Within r2SCAN-L, v_Ba^{0} in BaAuZn2Ge [I4mm, No. 107] (25-atom cell, from the pure elements) (remark: doubtful: it includes the strain energy of another functional's geometry) is found to have a defect formation energy of 3.12 eV.
the ScHf2Zr4 (10-11) surface [R-3m, No. 166] (8.2 Å film) was studied in DFT-PBEsol, where its γ_surf equals 1.77 J/m².
IrRu8 [C2/m, No. 12] was studied in DFT (r2SCAN), where its cell parameter a equals 8.898 angstrom, its b-axis lattice constant equals 8.054 angstrom, its lattice parameter c equals 3.795 angstrom, its mass density equals 13.51 g cm⁻³, its average nearest-neighbor distance ⟨d_NN⟩ equals 2.671 angstrom and its average distance between Ir and its 12 nearest neighbours equals 2.692 angstrom.
Within hybrid DFT (HSE06), Ti_La in potassium lanthanum sulfide (KLaS2) [R-3m, No. 166] (1 in 7) is found to have a cell parameter a of 4.206 angstrom, a lattice parameter c of 22.04 angstrom, an average nearest-neighbor distance at the 6-coordinate dopant site of 2.622 angstrom and a relative variation of the volume per atom of -3.532 %.
Within DFT (LDA), Ti4Ta2MoWAl16 [Pm] (remark: doubtful: it includes the strain energy of another functional's geometry) is found to have a formation energy per atom of -0.29 eV/atom.
Within PBEsol+DMFT, v_Zr^{0} in CuZrI6 [C2, No. 5] (32-atom cell) is found to have a largest persistent d-electron local moment in the paramagnet of 0.019 μB and a maximum instantaneous local moment of a d shell of 0.211 μB.
Fe substituting for Mg (site 2 of 2) in Mg3V2O8 [Cmce] (1 in 6) was studied in DD-RSH-CAM, where its calculated E_gap (HOMO-LUMO) equals 4.123 eV, its total magnetization of the cell equals 4 μB and its largest atomic spin magnetic moment equals 3.748 μB.
N substituting for Te (site 2 of 2) in ScTe [P63/mmc] (1 in 16) was studied in DFT (r2SCAN) (remark: doubtful), where its ΔE_sub equals 1.04 eV.